{"formula": "NbAl3", "case": "(100) film, about 8 Å thick, with Ga for the outermost Al", "xc": "GGA-PBEsol", "DOS near E_F (about ±0.2 eV) [states/eV per atom]": 0.649}